First-principles data

When the (100) surface of HfIrGe (Pnma) is calculated with DFT-PBEsol, the E_surf is 2.21 J/m^2.

We ran HSE06 with spin-orbit coupling where it matters, at 300 K on Ag2CdSnTe4 (I-42m) and found that its density of states effective mass of holes calculated with the HSE06 hybrid functional is 0.38 m_e.

We ran r2SCAN+rVV10 on the Mg4Hg11CrS16 (321) surface (I-42m) and found that its E_surf is 0.53 J/m^2.

When the iridium(VI) oxide (21-31) surface (R-3c) is calculated with DFT (r2SCAN), the E_surf is 0.90 J/m^2.

When Lu5NiPb3 (P-62m) is calculated with r2SCAN+rVV10, the formation enthalpy is -0.57 eV per atom.

When La3Ni3Sb4 (I-43d) is calculated with DFT (r2SCAN), the magnetization M is 0.00 μB per atom.

We ran DFT (r2SCAN) on the K4Zr5O12 (11-22) surface (P-3m1) and found that its E_surf is 1.01 J/m^2.

When LuPt (Pnma) is calculated with DFT (r2SCAN), the mean atomic volume is 20.7 Å³ per atom.

When Na7Sr8Mn8CuH48 (Imm2) is calculated with hybrid DFT (HSE06), the formation enthalpy is -0.25 eV per atom.

We ran DFT (r2SCAN) on the (10-14) surface of Ag18NiN6Se5O18 (P3) (no spin) (remark: may be polar) and found that its E_surf is 0.62 J/m^2.

We ran DFT (r2SCAN) on ErPt2Cu (P4/mmm) and found that its B0 is 166 GPa.

When BaMn3O6 (P21/c) is calculated with r2SCAN+U, the magnetization M is 0.00 μB per atom.

We ran r2SCAN+rVV10 on CuCdGaS3 (Cc) and found that its magnetization M is 0.00 μB per atom.

When a neutral nitrogen-site vacancy (V_N) in o-trizirconium tetranitride is calculated with DFT (r2SCAN), the total magnetic moment change ΔM upon vacancy formation is 0.00 μB.

When the Al2Ge2O7 (11-1) surface (C2/c) is calculated with r2SCAN+rVV10, the E_surf is 1.26 J/m^2.

When the YZr4N4 (001) surface (I4/m) is calculated with DFT (r2SCAN), the E_surf is 1.52 J/m^2.

When RbY3Pt8 (R3m) is calculated with DFT (r2SCAN), the crystallographic density Dx is 13.87 g/cm3, the ΔE vs. competing phases is 105 meV/atom, the atomization energy per atom is 5.78 eV per atom and the DOS at the Fermi level is 0.70 per eV per atom.

When anti-Ruddlesden-Popper Ca4Sb2O is calculated with derived from r2SCAN+rVV10, and from the RPA on the lowest face (on RPBE's orbitals, with r2SCAN+rVV10's relaxation), the RPA-based ideal brittle fracture toughness KG is 0.317 MPa √m.

We ran DFT (r2SCAN) on Lu17Al6HfO36 (P1) and found that its mean atomic volume is 12.3 Å³ per atom.

When Cu8Ti15SbO40 (P1) is calculated with hybrid DFT (HSE06), the magnetization M is 0.08 μB per atom.

When Sc16Cu32Ga15P (Im-3m) is calculated with DFT (r2SCAN), the crystallographic density Dx is 6.92 g/cm3, the ΔE vs. competing phases is 53 meV/atom, the atomization energy per atom is 4.07 eV per atom and the DOS at the Fermi level is 0.32 per eV per atom.

When La15ScSi24O72 (P1) is calculated with hybrid DFT (HSE06), the calculated band gap in the presence of spin-orbit coupling is 6.13 eV.

We ran r2SCAN, against HSE06's band edges on a gold interstitial defect (Au_i) in vysotskite (palladium monosulfide) (P42/m) and found that its energy separation between the deepest defect level and the nearest band edge is 0.27 eV.

When Li8BiMg48Sc7O64 (I4/mmm) is calculated with DFT (r2SCAN), the magnetization M is 0.00 μB per atom.